Simulation summary

Compound & Symmetry & System & Method & Remark & CBM effective mass [mₑ] \\
\hline
Ba$_{2}$Pb$_{2}$Hf$_{3}$ZrO$_{12}$ & P-4m2 & - & MS1 & - & 0.37 \\
YNbO$_{4}$ & P2/c & - & PBEsol & - & 1.83 \\
La$_{2}$GeI$_{2}$ & R-3m & - & r2SCAN+D3(BJ) & - & 0.47 \\
PdP$_{2}$S$_{6}$ & C2 & two-dimensional crystal, 2-layer & r2SCAN & doubtful & 0.73 \\
Li$_{6}$TaBiO$_{8}$ & Fmm2 & - & PBEsol & - & 0.96 \\
BaTlAs & P3m1 & - & optB88-vdW & - & 0.31 \\
Hf$_{3}$S$_{5}$Te & P31m & two-dimensional crystal, 2-layer & r2SCAN+D3(BJ) & - & 0.45 \\
Ga$_{3}$PAsSb & Cmc2$_{1}$ & - & r2SCAN+SOC & - & 0.10 \\